First-principles data

PET-OMat-S (machine-learned potential) run on GaAl3AsPSb2 (space group #8) finished: bulk modulus = 57 GPa
AM05 run on Ba2SO (space group #115) finished: bulk modulus = 40 GPa
r²SCAN+D3(BJ) run on HfS2 (space group C2/m) finished: bulk modulus = 38 GPa; vs experiment: HfS2 (P-3m1): bulk modulus = 31.9 GPa
SevenNet-l3i5+D3(BJ) (machine-learned potential) run on SnHgSe2 (space group #160) finished: bulk modulus = 26 GPa
MACE-MPA-0 (machine-learned potential) run on Ta6NbCo6 (space group #166) finished: bulk modulus = 231 GPa
MACE-MPA-0 (machine-learned potential) run on MgHf5Ni6 (space group #71) finished: bulk modulus = 119 GPa
SevenNet-0 (machine-learned potential) run on Ca2LaTaO6 (space group #12) finished: bulk modulus = 124 GPa
SevenNet-l3i5 (machine-learned potential) run on CaPtSi (space group P213) finished: bulk modulus = 80 GPa
PBEsol run on HfZrAsP (space group #164) finished: bulk modulus = 143 GPa
PBEsol run on Sc2LiAl2 (space group P4/mbm) finished: bulk modulus = 61 GPa
PET-OMat-S (machine-learned potential) run on SrGeN2 (space group #122) finished: bulk modulus = 103 GPa
MACE-MPA-0 (machine-learned potential) run on MgYPd5AsP (space group P4mm) finished: bulk modulus = 115 GPa
vdW-DF-C09 run on HgZnS2 (space group #26) finished: bulk modulus = 69 GPa
MACE-MPA-0 (machine-learned potential) run on IrNiRu2Cu2 (space group #12) finished: bulk modulus = 220 GPa
LDA run on H2HgNCl (space group #51) finished: bulk modulus = 52 GPa
r²SCAN+rVV10 run on Bi8Te3 (space group #166) finished: bulk modulus = 36 GPa
PBEsol run on Ba3Ti2O6 (space group I4/mmm) finished: bulk modulus = 109 GPa
r²SCAN run on Nb2CrFe3 (space group #194) (remark: doubtful) finished: bulk modulus = 157 GPa
SevenNet-l3i5 (machine-learned potential) run on Y4PdCu2Zn (space group #166) finished: bulk modulus = 70 GPa
r²SCAN run on NbMo3 (space group #71) finished: bulk modulus = 249 GPa
PBEsol run on ScTiCo2 (space group #225) finished: bulk modulus = 149 GPa
PET-OMat-S (machine-learned potential) run on Ta4NbGe (space group #38) finished: bulk modulus = 178 GPa
EAM (force field) run on Co7Pd4Ni3 (space group P3m1) finished: bulk modulus = 166 GPa
PET-MAD-S 1.6+D3(BJ) (machine-learned potential) run on CsNa4LiBi2 (space group #156) finished: bulk modulus = 14 GPa